First-principles data

Zn<sub>3</sub>Mn<sub>3</sub>O<sub>8</sub> (space group C2/m, monoclinic) | r²SCAN+U | magnetic moment: 0.79 μB/atom
Cs<sub>3</sub>AcF<sub>7</sub> (space group Cm, monoclinic) | r²SCAN | magnetic moment: 0.09 μB/atom
BaYCuCoO<sub>5</sub> (space group P4mm, tetragonal) | r²SCAN+U | magnetic moment: 0.00 μB/atom
Fe<sub>2</sub>TaGe (space group Fm-3m, cubic) | r²SCAN | magnetic moment: 0.00 μB/atom
ScNbCoRu (space group P4mm, tetragonal) | r²SCAN | magnetic moment: 0.30 μB/atom
gupeiite (Fe<sub>3</sub>Si) | r²SCAN | magnetic moment: 1.64 μB/atom [lab value: saturation moment per atom 1.27 μB (D0_3, 6.5 K, bulk, prepared at 800 C)]
K<sub>3</sub>Cu<sub>2</sub>HP<sub>4</sub>O<sub>14</sub> (space group P-1, triclinic) | r²SCAN | magnetic moment: 0.00 μB/atom
SrLaMnFeO<sub>6</sub> (space group Pmma, orthorhombic) | r²SCAN+U | magnetic moment: 0.00 μB/atom
Zr<sub>2</sub>CoCu (space group P4/mmm, tetragonal) | r²SCAN | magnetic moment: 0.10 μB/atom
FeRuRh6 (space group P4/mmm) | r²SCAN | magnetic moment: 0.00 μB/atom
CeYS2 (space group R-3m) | r²SCAN | magnetic moment: 0.30 μB/atom
TaNbSn4 (space group I4/mcm) | r²SCAN | magnetic moment: 0.05 μB/atom
Li<sub>2</sub>SrPuCl<sub>8</sub> (space group P2/m, monoclinic) | r²SCAN+rVV10 | magnetic moment: 0.33 μB/atom
V<sub>4</sub>Cr<sub>3</sub>Ru (space group Pmmm, orthorhombic) | r²SCAN | magnetic moment: 0.15 μB/atom
Cs<sub>2</sub>KCrH<sub>6</sub> (space group Fm-3m, cubic) | r²SCAN | magnetic moment: 0.00 μB/atom
VMoRuPt (space group Pmmm, orthorhombic) | r²SCAN | magnetic moment: 0.00 μB/atom